Computed values

Q: What does r2SCAN+rVV10 give for the reaction Si-O + H2S → Si-SH + H-O of one molecule with one Si-O bond in methylated silica glass (SiCOH) with three Si atoms for every two methyl groups (simulation cell Si<sub>27</sub>C<sub>18</sub>O<sub>45</sub>H<sub>54</sub>) (for one representative 1.62 Å Si–O bond, attacked Si coordinated by 3 O and 1 C, leaving O by 2 Si, Si–O–Si angle 150°) (remark: the glass is a bond-switching model)?
A: The ZPE correction to the energy of the reactant complex (relative to the isolated molecule and pristine glass) is 0.07 eV and the ZPE(products) − ZPE(free reactant molecule) − ZPE(empty glass) is 0.13 eV.

Task: estimate the r2SCAN+rVV10 result for the reaction Si-H + H2 → Si-H + H2 of one molecule with one Si-H bond in hydrogenated amorphous silicon, with 10% H (modelled as H12Si108) (at one 1.49 Å bond picked for a low transition state, with the attacked Si bonded to 2 H and 2 Si, and the leaving H to 1 Si) (remark: a learned potential made the glass; some cells of the glass have a lower form).
Answer: ZPE correction to the energy of the reactant complex (relative to the isolated molecule and pristine glass) 0.03 eV

Q: What does r2SCAN+rVV10 give for the reaction P=O + H2O → P(OH)-OH of one molecule with one P=O bond in PSG with a 1:8 P:Si atomic ratio (modeled as Si<sub>32</sub>P<sub>4</sub>O<sub>74</sub>) (at one 1.45 Å P=O bond of the attacked PO4 unit, selected for low transition-state energy, the doubly bonded O bound to 1 P) (remark: the glass is a bond-switching model)?
A: The ZPE correction to the energy of the reactant complex (relative to the isolated molecule and pristine glass) is 0.11 eV, the transition-state ΔZPE with respect to the free molecule and the bare glass is 0.00 eV and the ZPE(products) − ZPE(free reactant molecule) − ZPE(empty glass) is 0.13 eV.

Task: estimate the r2SCAN+rVV10 result for the reaction Si-F + HBr → Si-Br + HF of one molecule with one Si-F bond in amorphous fluorinated silicon oxide (SiOF) with 7 at.% fluorine (simulation cell Si<sub>36</sub>F<sub>8</sub>O<sub>68</sub>) (one site selected for low TS energy, d(Si–F) = 1.59 Å, attacked Si with 1 F and 3 O neighbors, leaving F with 1 Si) (remark: the glass is a bond-switching model).
Answer: ZPE correction to the energy of the reactant complex (relative to the isolated molecule and pristine glass) 0.04 eV, transition-state ΔZPE with respect to the free molecule and the bare glass 0.02 eV and zero-point vibrational energy correction to ΔE<sub>rxn</sub> (from the separated molecule and glass, by-product taken out to the gas phase) 0.04 eV

Task: estimate the r2SCAN+rVV10 result for the reaction Si-H + HF → Si-F + H2 of one molecule with one Si-H bond in hydrogenated amorphous silicon carbonitride (a-SiCN:H, 39 at.% H, Si<sub>36</sub>N<sub>22</sub>C<sub>28</sub>H<sub>54</sub> cell) (a single 1.49 Å bond taken as typical, Si under attack has 1 Si–H and 3 Si–C bonds, leaving H is bonded to 1 Si) (remark: the glass is a bond-switching model).
Answer: ZPE correction to the energy of the reactant complex (relative to the isolated molecule and pristine glass) 0.05 eV, transition-state ΔZPE with respect to the free molecule and the bare glass -0.03 eV and zero-point vibrational energy correction to ΔE<sub>rxn</sub> (from the separated molecule and glass, by-product taken out to the gas phase) -0.14 eV

Task: estimate the r2SCAN+rVV10 result for the reaction Al-O + HF → Al-F + H-O of one molecule with one Al-O bond in Al<sub>2</sub>SiO<sub>5</sub> (amorphous) (one bond chosen as representative, 1.75 Å long, coordination 4 O at the attacked Al and 3 Al at the leaving O, angles to the bond at that O 93° and 146°) (remark: a learned potential made the glass).
Answer: ZPE correction to the energy of the reactant complex (relative to the isolated molecule and pristine glass) 0.06 eV

Q: What does r2SCAN+rVV10 give for the reaction Si-N + H2O → Si-OH + H-N of one molecule with one Si-N bond in Si<sub>4</sub>O<sub>5</sub>N<sub>2</sub> (amorphous) (attack at Si bearing 2 O and 2 N, one 1.73 Å bond chosen as representative, leaving N attached to 3 Si with its other bonds 131° and 131° from it) (remark: a learned potential made the glass)?
A: The ZPE correction to the energy of the reactant complex (relative to the isolated molecule and pristine glass) is 0.10 eV.

Q: What does r2SCAN+rVV10 give for the reaction Si-H + H2S → Si-SH + H2 of one molecule with one Si-H bond in a-SiN:H with 20 at.% H (Si<sub>44</sub>N<sub>62</sub>H<sub>26</sub> model) (a single 1.48 Å bond taken as typical, Si under attack has 2 Si–H and 2 Si–N bonds, leaving H is bonded to 1 Si) (remark: the glass is a bond-switching model; other bonds change too)?
A: The ZPE correction to the energy of the reactant complex (relative to the isolated molecule and pristine glass) is 0.15 eV and the transition-state ΔZPE with respect to the free molecule and the bare glass is 0.05 eV.

Q: What does r2SCAN+rVV10 give for the reaction B-O + H2O → B-OH + H-O of one molecule with one B-O bond in Si<sub>28</sub>B<sub>6</sub>P<sub>4</sub>O<sub>75</sub> model of BPSG with three B and two P for every 14 Si (one representative 1.38 Å B–O bond in a 142° B–O–P linkage, with 3 O ligands on the attacked B and 1 B and 1 P on the leaving O) (remark: the glass is a bond-switching model)?
A: The ZPE correction to the energy of the reactant complex (relative to the isolated molecule and pristine glass) is 0.08 eV, the transition-state ΔZPE with respect to the free molecule and the bare glass is 0.02 eV and the ZPE(products) − ZPE(free reactant molecule) − ZPE(empty glass) is 0.13 eV.

Q: What does r2SCAN+rVV10 give for the reaction Hf-N + NH3 → Hf-NH2 + H-N of one molecule with one Hf-N bond in Hf<sub>2</sub>Si<sub>2</sub>O<sub>5</sub>N<sub>2</sub> (amorphous) (attack on Hf bonded to 4 O and 2 N, cleaving one typical 2.38 Å bond to N that carries 2 Si and 2 Hf, at 94°, 96° and 141° to that bond) (remark: a learned potential made the glass)?
A: The ZPE correction to the energy of the reactant complex (relative to the isolated molecule and pristine glass) is 0.15 eV.

Task: estimate the r2SCAN+rVV10 result for the reaction Si-O + HCl → Si-Cl + H-O of one molecule with one Si-O bond in SiO<sub>2</sub> (amorphous) (single reaction site picked for a low TS: breaking bond 1.63 Å, first shell of attacked Si 4 O, first shell of leaving O 2 Si, angle at leaving atom 122°) (remark: a learned potential made the glass).
Answer: ZPE correction to the energy of the reactant complex (relative to the isolated molecule and pristine glass) 0.04 eV and ZPE(products) − ZPE(free reactant molecule) − ZPE(empty glass) 0.12 eV

Q: What does r2SCAN+rVV10 give for the reaction Si-N + H2O → Si-OH + H-N of one molecule with one Si-N bond in hydrogenated amorphous silicon carbonitride (a-SiCN:H, 21 at.% H, Si<sub>46</sub>N<sub>32</sub>C<sub>26</sub>H<sub>28</sub> cell) (single representative site, d(Si–N) = 1.81 Å, attacked Si coordination: 3 N + 1 C, leaving N coordination: 3 Si, ∠Si–N–Si = 113° and 121° to the breaking bond) (remark: the glass is a bond-switching model; other bonds change too; this glass's gap and easiest reactions may be those of defects)?
A: The ZPE correction to the energy of the reactant complex (relative to the isolated molecule and pristine glass) is 0.11 eV and the ZPE(products) − ZPE(free reactant molecule) − ZPE(empty glass) is 0.16 eV.

Q: What does r2SCAN+rVV10 give for the reaction Si-O + HF → Si-F + H-O of one molecule with one Si-O bond in Zn<sub>2</sub>SiO<sub>4</sub> (amorphous) (at a representative 1.63 Å Si–O bond, with the attacked Si coordinated by 4 O, and the leaving O by 1 Si and 2 Zn at 122° and 129° to that bond) (remark: a learned potential made the glass; other bonds change too; the molecule is no longer intact at the start)?
A: The ZPE correction to the energy of the reactant complex (relative to the isolated molecule and pristine glass) is 0.12 eV.

Q: What does r2SCAN+rVV10 give for the reaction Si-CH3 + H2O → Si-OH + CH4 of one molecule with one Si-CH3 bond in OSG (SiCOH) with one methyl group per three Si atoms (modeled as Si<sub>30</sub>C<sub>10</sub>O<sub>55</sub>H<sub>30</sub>) (at one 1.83 Å Si–C linkage selected for a low-energy saddle point, target Si bonded to 3 O and 1 C, leaving C to 3 H and 1 Si, with Si–C–X angles of 110°, 111° and 112°) (remark: the glass is a bond-switching model)?
A: The ZPE correction to the energy of the reactant complex (relative to the isolated molecule and pristine glass) is 0.12 eV, the transition-state ΔZPE with respect to the free molecule and the bare glass is -0.03 eV and the zero-point vibrational energy correction to ΔE<sub>rxn</sub> (from the separated molecule and glass, by-product taken out to the gas phase) is 0.01 eV.

Q: What does r2SCAN+rVV10 give for the reaction Si-O + HBr → Si-Br + H-O of one molecule with one Si-O bond in amorphous Si2N2O (at one 1.64 Å bond picked as typical, with the attacked Si bonded to 1 O and 3 N, and the leaving O to 2 Si at an angle of 126° to the bond) (remark: a learned potential made the glass)?
A: The ZPE correction to the energy of the reactant complex (relative to the isolated molecule and pristine glass) is 0.06 eV.

Task: estimate the r2SCAN+rVV10 result for the reaction Si-Si + HF → Si-F + H-Si of one molecule with one Si-Si bond in amorphous SiO_x (x = 1.5) in a supercell of composition Si<sub>44</sub>O<sub>66</sub> (at one 2.33 Å bond selected for low transition-state energy, attacked Si coordinated by 2 O and 2 Si, leaving Si by 2 O and 2 Si, its other bonds at 101°, 111° and 122° to the breaking bond) (remark: the glass is a bond-switching model).
Answer: ZPE correction to the energy of the reactant complex (relative to the isolated molecule and pristine glass) 0.07 eV and ZPE(products) − ZPE(free reactant molecule) − ZPE(empty glass) 0.06 eV

Q: What does r2SCAN+rVV10 give for the reaction Al-O + NH3 → Al-NH2 + H-O of one molecule with one Al-O bond in amorphous HfAl2O5 (at one 1.82 Å bond picked as typical, with the attacked Al bonded to 5 O, and the leaving O to 3 Al at angles of 98° and 132° to the bond) (remark: a learned potential made the glass; other bonds change too)?
A: The ZPE correction to the energy of the reactant complex (relative to the isolated molecule and pristine glass) is 0.20 eV.

Q: What does r2SCAN+rVV10 give for the reaction Hf-O + H2 → Hf-H + H-O of one molecule with one Hf-O bond in amorphous HfSiO4 (at one 2.24 Å bond picked as typical, with the attacked Hf bonded to 6 O, and the leaving O to 1 Si and 2 Hf at angles of 104° and 127° to the bond) (remark: a learned potential made the glass)?
A: The ZPE correction to the energy of the reactant complex (relative to the isolated molecule and pristine glass) is 0.08 eV.

Task: estimate the r2SCAN+rVV10 result for the reaction Si-O + NH3 → Si-NH2 + H-O of one molecule with one Si-O bond in SiOCN glass (H atomic fraction 11%, model stoichiometry Si<sub>40</sub>O<sub>40</sub>N<sub>18</sub>C<sub>10</sub>H<sub>14</sub>) (for one representative 1.62 Å Si–O bond, attacked Si coordinated by 3 O and 1 N, leaving O by 2 Si, Si–O–Si angle 120°) (remark: the glass is a bond-switching model).
Answer: ZPE correction to the energy of the reactant complex (relative to the isolated molecule and pristine glass) 0.06 eV

Task: estimate the r2SCAN+rVV10 result for the reaction Si-O + H2O → Si-OH + H-O of one molecule with one Si-O bond in organosilicate glass (SiCOH) with 25% of the bridging O atoms replaced by CH<sub>2</sub> (Si<sub>32</sub>C<sub>16</sub>O<sub>48</sub>H<sub>32</sub> supercell) (single reaction site picked for a low TS: breaking bond 1.63 Å, first shell of attacked Si 4 O, first shell of leaving O 2 Si, angle at leaving atom 134°) (remark: the glass is a bond-switching model).
Answer: ZPE correction to the energy of the reactant complex (relative to the isolated molecule and pristine glass) 0.06 eV, transition-state ΔZPE with respect to the free molecule and the bare glass -0.01 eV and ZPE(products) − ZPE(free reactant molecule) − ZPE(empty glass) 0.10 eV

Task: estimate the r2SCAN+rVV10 result for the reaction Zr-O + H2O → Zr-OH + H-O of one molecule with one Zr-O bond in amorphous ZrO2 (at one 2.01 Å bond picked for a low transition state, with the attacked Zr bonded to 7 O, and the leaving O to 2 Zr at an angle of 150° to the bond) (remark: a learned potential made the glass; other bonds change too).
Answer: ZPE correction to the energy of the reactant complex (relative to the isolated molecule and pristine glass) 0.09 eV

Task: estimate the r2SCAN+rVV10 result for the reaction Si-CH3 + NH3 → Si-NH2 + CH4 of one molecule with one Si-CH3 bond in methylated silica glass (SiCOH) with equal numbers of methyl groups and Si atoms (simulation cell Si<sub>22</sub>C<sub>22</sub>O<sub>33</sub>H<sub>66</sub>) (at one 1.84 Å Si–C linkage selected for a low-energy final state, target Si bonded to 3 O and 1 C, leaving C to 3 H and 1 Si, with Si–C–X angles of 110°, 112° and 112°) (remark: the glass is a bond-switching model).
Answer: ZPE correction to the energy of the reactant complex (relative to the isolated molecule and pristine glass) 0.07 eV, transition-state ΔZPE with respect to the free molecule and the bare glass -0.04 eV and zero-point vibrational energy correction to ΔE<sub>rxn</sub> (from the separated molecule and glass, by-product taken out to the gas phase) 0.00 eV

Task: estimate the r2SCAN+rVV10 result for the reaction B-N + NH3 → B-NH2 + H-N of one molecule with one B-N bond in SiBCN glass (H atomic fraction 8%, model stoichiometry Si<sub>28</sub>B<sub>24</sub>N<sub>54</sub>C<sub>8</sub>H<sub>10</sub>) (one scissile bond of 1.51 Å chosen for a low-energy product, 3 N around the attacked B, 1 B and 2 Si around the leaving N at 96° and 105° to the scissile bond) (remark: the glass is a bond-switching model; this glass's gap and easiest reactions may be those of defects).
Answer: ZPE correction to the energy of the reactant complex (relative to the isolated molecule and pristine glass) 0.06 eV and ZPE(products) − ZPE(free reactant molecule) − ZPE(empty glass) 0.13 eV

Task: estimate the r2SCAN+rVV10 result for the reaction As-As + H2O → As-OH + H-As of one molecule with one As-As bond in As<sub>2</sub>Se<sub>3</sub> (amorphous) (at one 2.57 Å bond picked as typical, with the attacked As bonded to 2 Se and 1 As, and the leaving As to 2 Se and 1 As at angles of 96° and 97° to the bond) (remark: a learned potential made the glass).
Answer: ZPE correction to the energy of the reactant complex (relative to the isolated molecule and pristine glass) 0.07 eV and ZPE(products) − ZPE(free reactant molecule) − ZPE(empty glass) -0.01 eV

Task: estimate the r2SCAN+rVV10 result for the reaction Ti-O + H2O → Ti-OH + H-O of one molecule with one Ti-O bond in TiO<sub>2</sub> (amorphous) (for cleavage of one 1.88 Å bond selected for a low transition-state energy, where the attacked Ti has 5 O neighbors and the departing O has 3 Ti neighbors, with angles of 101° and 127° to the bond at that O) (remark: a learned potential made the glass; other bonds change too).
Answer: ZPE correction to the energy of the reactant complex (relative to the isolated molecule and pristine glass) 0.12 eV

Task: estimate the r2SCAN+rVV10 result for the reaction Si-Si + HF → Si-F + H-Si of one molecule with one Si-Si bond in amorphous hydrogenated silicon carbide (a-SiC:H) containing 42 at.% hydrogen (Si<sub>40</sub>C<sub>44</sub>H<sub>60</sub> model) (at one 2.47 Å bond selected for low transition-state energy, attacked Si coordinated by 3 C and 1 Si, leaving Si by 3 C and 1 Si, its other bonds at 101°, 110° and 119° to the breaking bond) (remark: the glass is a bond-switching model).
Answer: ZPE correction to the energy of the reactant complex (relative to the isolated molecule and pristine glass) 0.05 eV and ZPE(products) − ZPE(free reactant molecule) − ZPE(empty glass) 0.06 eV

Q: What does r2SCAN+rVV10 give for the reaction Si-OH + H2O → Si-OH + H2O of one molecule with one Si-OH bond in amorphous SiO<sub>2</sub> (OH/Si = 1/6, modeled as Si<sub>36</sub>O<sub>75</sub>H<sub>6</sub>) (at a representative 1.61 Å Si–O bond, with the attacked Si coordinated by 4 O, and the leaving O by 1 H and 1 Si at 127° to that bond) (remark: the glass is a bond-switching model)?
A: The ZPE correction to the energy of the reactant complex (relative to the isolated molecule and pristine glass) is 0.07 eV and the transition-state ΔZPE with respect to the free molecule and the bare glass is 0.03 eV.

Task: estimate the r2SCAN+rVV10 result for the reaction B-O + H2O → B-OH + H-O of one molecule with one B-O bond in BSG oxide with a 4:15 B-to-Si atomic ratio (simulation cell Si<sub>30</sub>B<sub>8</sub>O<sub>72</sub>) (one representative 1.36 Å B–O bond in a 150° B–O–Si linkage, with 3 O ligands on the attacked B and 1 B and 1 Si on the leaving O) (remark: the glass is a bond-switching model).
Answer: ZPE correction to the energy of the reactant complex (relative to the isolated molecule and pristine glass) 0.12 eV, transition-state ΔZPE with respect to the free molecule and the bare glass -0.01 eV and ZPE(products) − ZPE(free reactant molecule) − ZPE(empty glass) 0.12 eV

Q: What does r2SCAN+rVV10 give for the reaction Si-O + H2O → Si-OH + H-O of one molecule with one Si-O bond in La<sub>2</sub>Si<sub>2</sub>O<sub>7</sub> (amorphous) (for one 1.59 Å Si–O bond chosen for a low-energy transition state, attacked Si bonded to 4 O, leaving O bonded to 1 Si and 2 La at 105° and 141° to that bond) (remark: a learned potential made the glass; other bonds change too)?
A: The ZPE correction to the energy of the reactant complex (relative to the isolated molecule and pristine glass) is 0.06 eV.

Task: estimate the r2SCAN+rVV10 result for the reaction Al-O + CH3OH → Al-OCH3 + H-O of one molecule with one Al-O bond in Al<sub>2</sub>O<sub>3</sub> (amorphous) (one representative bond of length 1.91 Å between the attacked Al (bound to 5 O) and the departing O (bound to 4 Al, at 91°, 92° and 156° to the bond)) (remark: a learned potential made the glass; other bonds change too; includes a lasting rearrangement of the glass).
Answer: ZPE correction to the energy of the reactant complex (relative to the isolated molecule and pristine glass) 0.19 eV

Q: What does r2SCAN+rVV10 give for the reaction Si-N + HF → Si-F + H-N of one molecule with one Si-N bond in SiN:H (Si-rich, amorphous, H content 13 at.%, model Si<sub>52</sub>N<sub>56</sub>H<sub>16</sub>) (local geometry of one bond chosen for a low-lying saddle point: length 1.78 Å, target Si attached to 3 N and 1 Si, departing N attached to 3 Si at 103° and 113° relative to the bond) (remark: the glass is a bond-switching model)?
A: The ZPE correction to the energy of the reactant complex (relative to the isolated molecule and pristine glass) is 0.07 eV.